First-principles data

- the reaction Al(C2H5)F2* → Al(C2H5)F* + F* on Al-terminated Al3Ti(110): harmonic transition-state theory on rev-vdW-DF2 (remark: this method missed its lab check on barriers) log10 of the forward rate coefficient in s⁻¹ at 200 °C 7.0, log10 of the forward rate coefficient in s⁻¹ at 300 °C 8.1, log10 of the forward rate coefficient in s⁻¹ at 400 °C 8.9, log10(k_rev/s⁻¹) at 300 °C, per site at unit coverages 11.7, log10 of the reactive sticking probability at 300 °C 0.0